DFT results

## the reaction HCO* → CH* + O* on Al-terminated Al3Ta(110)
rev-vdW-DF2 results
remark: not checked against measurements
reaction energy (each species adsorbed separately): -1.65 eV

## orthorhombic titanium disilicide (TiSi2) (space group #70), hafnium diffusing by the vacancy mechanism, substitutional on the Ti site, paired with V_Ti, lattice parameters a < b < c
PBEsol on r²SCAN geometries results
remark: the same calculation in r2SCAN missed its lab check; an upper bound
activation energy of diffusion at a fixed vacancy concentration: 3.93 eV

## clean (110) surface of molybdenum in comparison with amorphous TiO2 bearing 4.1 OH per square nanometer, initial uptake of MoO2Cl2 after the inhibitor ethanol (100 Pa; a layer with a one-molecule gap in each cell wherever it stays), at 10 Pa precursor
transition-state theory on r²SCAN+rVV10 (no better than guessing on published processes) results
remark: this method missed its lab check on sticking probabilities; first steps on ideal surfaces, not a film's selectivity; one patch of a glass that a learned potential made; the limits are for a further step that takes 1 s or no time; this approach missed its lab check on selectivity; uptake on Mo(110) is rough
lower limit of log10 of the uptake rate on Mo(110) over that on TiO2 (250 °C): 0.0
upper limit of log10 of the uptake rate on Mo(110) over that on TiO2 (250 °C): 4.0

## clean Ir(111) surface, C atom (bonded to 3 H and Si; one of 3 alike) of intact adsorbed SiMe3(NMe2), adsorbed at an areal density of 0.98/nm²
RPBE ΔSCF on r²SCAN+rVV10 geometries results
remark: not checked against measurements
core-level C 1s binding-energy shift (relative to C bonded to 3 H and Si in gaseous SiMe3(NMe2), after adding the adsorbate-free surface's work function): -0.52 eV

## vacuum-separated Hf0.5Zr0.5O2 (111) slab containing 5 cation layers and constructed from the monoclinic structure (space group P21/c), Hf/Zr in alternate layers, double-sided adsorption, 1 NH3 per side, cell area 49 Å²
one-shot HSE06 on r²SCAN+rVV10 orbitals and geometries results
remark: this method missed its lab check; sensitive to the arrangement of H; the k-mesh can miss a band edge
ionisation energy (from the bulk band edge, mean of both faces): 6.82 eV

## Pca2_1 HfO2 (110) slab in vacuum (8 cation layers), polar axis ∥ c, biaxial strain ε = -1.5%, uncapped
LDA on r²SCAN+rVV10 geometries results
remark: not checked against measurements
surface energy (mean of both faces, relative to the equally strained crystal): 1.96 J/m²
energy relative to the bulk monoclinic (P21/c) phase without strain: 590.2 meV per cation
energy of the equally strained crystal that it was cut from relative to the bulk monoclinic (P21/c) phase without strain: 48.9 meV per cation
magnitude of the difference between its faces' vacuum levels: 0.01 eV

## Σ13 (431)/[-111] symmetric tilt boundary in a bcc niobium bicrystal
RPBE results
remark: not checked against measurements; the work of separation may be too high; may depend on the cell's size
work of separation: 3.19 J/m²

## NH-substituted 1T-HfS2 single layer, NH on the S sublattice, free-standing
r²SCAN+rVV10 with spin–orbit coupling results
remark: such values missed their lab check
transition level above valence band (+2/0): -0.80 eV
transition level below conduction band (+2/0): 2.36 eV
transition level relative to the vacuum level (+2/0): -7.44 eV